First-principles data

Within PBEsol, a 2-atom Au cluster on clean beta-phase Si3N4(0001) (lowest-energy structure found, unreacted with the surface) (remark: the same calculation in r2SCAN+rVV10 missed its lab check; the surface is metastable, as it has a lower form; the flat form isn't level) is found to have an energy per atom to break the cluster up completely into isolated adatoms on the surface of 0.42 eV and a ΔE for detaching one adatom to infinite separation on the surface of 0.84 eV.